DFT results

Crystal; Space group; Method; E_form [eV/atom]
Nb2Sr5O10; Pc, monoclinic; r²SCAN+rVV10; -3.19